## α-cristobalite SiO₂(101) terminated by 4.9 non-geminal single silanol groups per nm², reaction O-MoCl4* + NH3 → O-MoCl3(NH2)* + HCl (co-reactant's ligand exchange; following O-H* + MoCl5 → O-MoCl4* + HCl; the grafted Mo is bonded to one O of the surface), 1.63 nm² surface cell
r²SCAN+rVV10 results
zero-point energy correction to the activation energy from the adsorbed state: -0.17 eV
zero-point energy correction to the transition-state energy relative to the separated reactants: -0.02 eV
ZPE shift of the initial-state adsorption energy (before reaction): 0.15 eV
zero-point energy correction to the reaction energy from the separated reactants to the separated products: -0.07 eV

## Si(100)-(2×1):H with one H per dimer atom, etch step (*O)2(*SiH)SiH + HCl(g) → (*O)(*SiH)SiHCl + *OH (HCl breaking the Si-O back bond; O inserted in two of its back bonds), 1.18 nm² surface cell
r²SCAN+rVV10 results
ZPE correction to the activation energy from the adsorbed state: 0.01 eV
ZPE correction to the transition-state energy relative to the separated reactants: 0.06 eV
zero-point energy term in the adsorption energy of the pre-reaction complex: 0.05 eV
ΔZPE_rxn (separated reactants → product): 0.12 eV